Calculated properties

| Formula | Method | Largest spin moment on one atom [μB] |
|---|---|---|
| M'-type GdTaO4 | DFT-HSE06 | 6.940 |